Computed values

Cs2PdF3Br [Amm2], -2.25% biaxial strain in the (001) plane, other dimensions held by HSE06 → mean NN distance 2.330 Å, minimum first-shell distance around Pd 1.966 Å, distance from palladium to the furthest atom in its first coordination sphere 2.014 Å
ordered ZrPtSe3.5Te0.5 [P3m1], [1-100], [11-20] shear strain component = +2.4% by r²SCAN+D3(BJ) → mean NN distance 2.612 Å, minimum first-shell distance around Te 2.608 Å, distance from tellurium to the furthest atom in its first coordination sphere 2.618 Å
beta-Zn2V2O7 [C2/m], [010], [100] shear strain component = +5.4% by HSE06 → mean NN distance 1.744 Å, minimum first-shell distance around O 1.656 Å, distance from oxygen to the furthest atom in its first coordination sphere 1.739 Å
CdNbF6 [Fm-3m], same cell size and shape as PbNbF6 by r2SCAN → mean NN distance 1.999 Å, average Cd-site bond length (6 nearest neighbors) 2.507 Å
Zr5In [Cmmm], on the lattice of Ti5In by PBEsol → mean NN distance 2.878 Å, average Zr-site bond length (12 nearest neighbors) 2.902 Å
ordered MgHfSb0.5As0.5 [Cmcm], +1% biaxial strain in (001), no Poisson relaxation by r2SCAN → mean NN distance 2.852 Å, minimum first-shell distance around Mg 2.828 Å, distance from magnesium to the furthest atom in its first coordination sphere 3.278 Å
MoSTe [R-3m], same cell size and shape as TiSTe by rev-vdW-DF2 → mean NN distance 2.560 Å, average Mo-site bond length (3 nearest neighbors) 2.442 Å
half-Heusler YNiBi, +2% biaxial strain in (001), no Poisson relaxation by r2SCAN → mean NN distance 2.831 Å, minimum first-shell distance around Bi 2.831 Å, distance from bismuth to the furthest atom in its first coordination sphere 2.831 Å
TiPdNiAl [P-6m2], +2% biaxial strain in (10-10), no Poisson relaxation by r2SCAN → mean NN distance 2.523 Å, minimum first-shell distance around Ti 2.680 Å, distance from titanium to the furthest atom in its first coordination sphere 3.022 Å
Y3Ru2In [P4/mmm], under uniaxial strain of +2% in the [100] direction, other dimensions fixed by r2SCAN → mean NN distance 3.006 Å, minimum first-shell distance around Y 2.929 Å, distance from yttrium to the furthest atom in its first coordination sphere 3.535 Å
PdTe2O6F2 [P-3] by r²SCAN+rVV10 (remark: doubtful: two programs disagree under rev-vdW-DF2) → mean NN distance 1.979 Å, average Pd-site bond length (6 nearest neighbors) 2.020 Å
open-framework Si (Si24), [010], [100] shear strain component = +3.38% by HSE06 → mean NN distance 2.335 Å, minimum first-shell distance around Si 2.333 Å, distance from silicon to the furthest atom in its first coordination sphere 2.372 Å
HfPd [P4/nmm], +3% biaxial strain in the (110) plane, other dimensions held by r2SCAN → mean NN distance 2.755 Å, minimum first-shell distance around Hf 2.755 Å, distance from hafnium to the furthest atom in its first coordination sphere 3.453 Å
LaYFe2CSi2 [Cm], +2.4% uniaxial strain along [010], other dimensions held by r2SCAN → mean NN distance 2.182 Å, minimum first-shell distance around C 1.780 Å, distance from carbon to the furthest atom in its first coordination sphere 1.784 Å
ordered Hg0.4Cd0.6Se0.8Te0.2 [Imm2], same cell size and shape as Hg2Zn3Se4Te by r2SCAN → mean NN distance 2.567 Å, average Cd-site bond length (4 nearest neighbors) 2.570 Å
ordered Cd0.5Zn0.5O [P3m1], under uniaxial strain of +1% in the [1-100] direction, other dimensions fixed by r2SCAN → mean NN distance 2.041 Å, minimum first-shell distance around Zn 1.948 Å, distance from zinc to the furthest atom in its first coordination sphere 2.051 Å
Al3MoC4 [R-3m], on the lattice of Ti3MoC4 by r2SCAN → mean NN distance 2.126 Å, average Al-site bond length (6 nearest neighbors) 2.169 Å
chalcopyrite AgGaSe2 [I-42d], [110], [001] shear strain component = +2.25% by HSE06 → mean NN distance 2.479 Å, minimum first-shell distance around Ag 2.656 Å, distance from silver to the furthest atom in its first coordination sphere 2.673 Å
SrAg3Ga [I4mm], same cell size and shape as SrZn3Ga by r2SCAN → mean NN distance 2.637 Å, d_avg (Ag site to first-shell neighbours) 2.622 Å
BaCa2Cu2Si2 [R-3m], same cell size and shape as BaCa2Cu2Ga2 by r2SCAN → mean NN distance 2.795 Å, average Si-site bond length (3 nearest neighbors) 2.533 Å
GaBN2 [P3m1], +2% biaxial strain in (0001), no Poisson relaxation by PBEsol → mean NN distance 1.667 Å, minimum first-shell distance around N 1.510 Å, distance from nitrogen to the furthest atom in its first coordination sphere 1.937 Å
V5CuOs4 [P4/mmm], same cell size and shape as V5CuFe4 by PBEsol → mean NN distance 2.465 Å, average Os-site bond length (13 nearest neighbors) 2.611 Å
GaAl2P3 [Cc], +2% uniaxial strain along [100], other dimensions held by HSE06 → mean NN distance 2.376 Å, minimum first-shell distance around Al 2.375 Å, distance from aluminum to the furthest atom in its first coordination sphere 2.396 Å
Rb2NbBr2I4 [C2/m], +1.5% uniaxial strain along [100], other dimensions held by r2SCAN → mean NN distance 2.920 Å, minimum first-shell distance around Nb 2.549 Å, distance from niobium to the furthest atom in its first coordination sphere 2.831 Å